Q: What does r²SCAN+rVV10 give for Ba2C3 (C2/m)?
A: The magnetic moment is 0.00 μB per atom.

Task: estimate the r2SCAN meta-GGA result for Eu3Ta2O8 (I41/a).
Answer: magnetic moment 1.62 μB per atom